{"formula": "HfZrCl8", "sg": "P2", "xc": "HSEsol", "remark": "doubtful: it includes the strain energy of another functional's geometry", "mixing energy relative to ZrCl₄ and HfCl₄ in the P2/c structure [meV per atom]": -0.135}